Computed values

Compound; Space group; System; Theory; Remark; Mean Fermi velocity [10⁵ m/s]
AgMg2Ga; No. 160; -; r2SCAN+SOC; -; 8.894
SrMgIrGa; No. 160; lattice fixed to that of SrMgNiGa; r2SCAN+SOC; doubtful; 4.673
ScInAuAl; No. 47; lattice fixed to that of ScInGaAl; PBEsol; doubtful; 6.679
Cu2In; R3m; on the lattice of Ag2In; HSE06; doubtful; 11.74
SrLaIr; No. 156; -; vdW-DF-C09; doubtful; 3.332
CsCl-type iron monosilicide; -; +2% (110) biaxial strain, out-of-plane dimension fixed; TM; doubtful; 1.678
SrScAg2; No. 123; -; HSE06; -; 4.905
SrCa2Cd; No. 99; -; TM; doubtful; 3.483